Computed values

Compound, System, Functional, Remark, Spin-up minus spin-down s-electron count in the atomic PAW sphere [electrons], p-projected spin density integrated over the atomic PAW sphere [electrons]
InGaZnO4 (amorphous), "O atom (neighbours Ga at 1.82 Å (which has 3 O), Ga at 1.83 Å (4 O), In at 2.17 Å (6 O); 2.75 Å from the defect) at an O vacancy (charge +1; the missing O was bonded to 1 Ga and 3 Zn; nearest metals Ga at 1.6 Å, Zn at 2.0 Å, Zn at 2.7 Å, Zn at 2.8 Å and Ga at 3.6 Å)", HSE06 on r2SCAN geometries, a learned potential made the glass; this form is never the stable one in HSE06, 0.004, 0.053